{"compound": "reduced-density amorphous InGaZnO4 (ρ = 5.24 g cm⁻³)", "system": "Zn atom (bonded to 4 O; 3.89 Å from the defect) at an O vacancy holding one H (charge -1; as H on metal; the missing O was bonded to 1 Ga and 2 Zn; nearest metals Zn at 1.6 Å, Ga at 1.7 Å, Zn at 2.1 Å, Zn at 2.8 Å and Zn at 3.7 Å)", "method": "r2SCAN", "remark": "such values missed their lab check; a learned potential made the glass; it may ionize in a larger cell; metals trap two of the electrons, and in HSE06 such forms are almost never as stable as charge +1; the sign means little, as η is near 1", "⁶⁷Zn quadrupolar coupling constant C_Q [MHz]": 11.8, "EFG tensor asymmetry": 0.94}